Simulation summary

InGa<sub>2</sub>Al<sub>2</sub>As<sub>5</sub> (I-4m2), ε_[110] = +1.5%, uniaxial
functional: PBEsol
remark: without LO-TO splitting
highest zone-center phonon frequency: 370 cm⁻¹

Sn3Si2 (R-3m)
functional: r²SCAN
remark: without LO-TO splitting
highest zone-center phonon frequency: 442 cm⁻¹

Al<sub>3</sub>GaS<sub>4</sub>Te<sub>2</sub> (Cm)
functional: r²SCAN
remark: without LO-TO splitting
highest zone-center phonon frequency: 484 cm⁻¹

Zr<sub>5</sub>NbN<sub>6</sub> (P-6m2)
functional: SevenNet-l3i5 (machine-learned potential)
remark: without LO-TO splitting
highest zone-center phonon frequency: 747 cm⁻¹

SrLaPt<sub>2</sub>As<sub>2</sub> (P-3m1)
functional: PET-OMat-S (machine-learned potential)
remark: without LO-TO splitting
highest zone-center phonon frequency: 192 cm⁻¹

Cu<sub>4</sub>Si (Cmmm)
functional: PBEsol
remark: without LO-TO splitting
highest zone-center phonon frequency: 378 cm⁻¹

InAl3P3As (P3m1), on the lattice of InGa3P3As
functional: r²SCAN
remark: without LO-TO splitting
highest zone-center phonon frequency: 459 cm⁻¹

SrCaBeP<sub>2</sub> (Cmc2<sub>1</sub>)
functional: PBEsol
remark: without LO-TO splitting
highest zone-center phonon frequency: 447 cm⁻¹

BiSbSTe<sub>2</sub> (Cm), ε_[010] = +1%, uniaxial
functional: PET-OMAD-S+D3(BJ) (machine-learned potential)
remark: without LO-TO splitting
highest zone-center phonon frequency: 219 cm⁻¹

cubic perovskite BaMoO3 (Pm-3m)
functional: MACE-MPA-0 (machine-learned potential)
remark: without LO-TO splitting
highest zone-center phonon frequency: 435 cm⁻¹

Cs<sub>2</sub>Al<sub>2</sub>As<sub>2</sub>S (C2/m), at 4 GPa
functional: PBEsol
remark: without LO-TO splitting
highest zone-center phonon frequency: 460 cm⁻¹

InAl<sub>4</sub>SbAs<sub>4</sub> (R3m)
functional: r²SCAN
remark: without LO-TO splitting
highest zone-center phonon frequency: 380 cm⁻¹